DFT results

## near-interfacial V_O center in the Al2O3 (amorphous)/β-Ga2O3(-201) stack, 5.4 Å from interface 2 in a-Al2O3, coordinated by 3 Al
r2SCAN results
remark: one site in one model; one charge is only metastable; not converged with the cell's size; a lower structure may be missing; the same calculation in HSE06 missed its lab check
(+2/+1) trap energy level above the β-Ga2O3 valence band (ET − EV): 3.70 eV
(+2/0) trap energy level above the β-Ga2O3 valence band (ET − EV): 3.33 eV